First-principles data

At the PET-OMAD-S (machine-learned potential) level, Al₄AsP₃ (Amm2) shows a compression modulus of 79 GPa.
According to DFT-PBE, AlNbO4 (I41/a) has a compression modulus of 204 GPa.